First-principles data

With rev-vdW-DF2, we obtain for atomic Cl coadsorbed with a pre-existing N adlayer (14.8 atoms nm⁻²) on Si-terminated Mo₃Si(110) (1.35 nm² of surface per periodic cell) (remark: the surface itself rearranges; the layer rearranges into a lower form than its reference; the layer has a lower arrangement that the search missed; may include a further rebuilding of the surface) a nearest-neighbour Cl_ads–Si_surf distance of 2.10 Å.